First-principles data

Neutral sulfur on the nickel site (S$_{Ni}$) in nickel silver sulfide (NiAgS$_{4}$) in P2/c, monoclinic (24-atom cell) was studied in LDA, where its D(E) averaged from about 0.4 eV below to about 0.4 eV above E$_{F}$ equals 0.520 states/eV per atom.
A cadmium atom occupying a niobium lattice site (Cd$_{Nb}$) in niobium telluride (Nb$_{3}$Te$_{4}$) in P6$_{3}$/m, hexagonal (1 in 18) was studied in r2SCAN-L, where its D(E) averaged from about 0.4 eV below to about 0.4 eV above E$_{F}$ equals 0.418 states/eV per atom.
O substituting for S (6-fold site) in Nb6SnS8 in P-3 (1 in 16) was studied in optB86b-vdW, where its D(E) averaged from about 0.4 eV below to about 0.4 eV above E$_{F}$ equals 0.364 states/eV per atom.
Within HISS, a bromine atom occupying a tellurium lattice site (Br$_{Te}$) in ordered PtSe$_{1.5}$Te$_{0.5}$ in P2/m, monoclinic (1 in 4) is found to have a D(E) averaged from about 0.4 eV below to about 0.4 eV above E$_{F}$ of 0.230 states/eV per atom.